ωB97M-V/SMD//B3LYP-D4 with no outer waters predicts that the aqueous species Ce(C2H4NO2)2(H2O)5⁺ (tricapped trigonal prismatic, doublet, ligand bound by 2 amine N and 2 carboxyl O; ligand, in any protonation state: glycinate) has a lowest cerium–carboxyl oxygen Wiberg bond order of 0.39, a Ce–O(ligand carboxyl) Wiberg bond order (max.) of 0.41, a lowest Wiberg bond order from Ce to the ligand's amine N of 0.31, a highest Wiberg bond order from Ce to the ligand's amine N of 0.32, a smallest WBI between Ce and a coordinated water molecule of 0.27 and a largest Ce–water Wiberg bond order of 0.28.